Calculated properties

YOs2SiC (Cmcm) | Ziman's formula (on r2SCAN's electron-phonon coupling, with PBEsol's spin-orbit correction) | relative increase in electron-phonon resistivity with temperature at 300 K in r²SCAN (spin-orbit correction included, if any) 0.390 % per K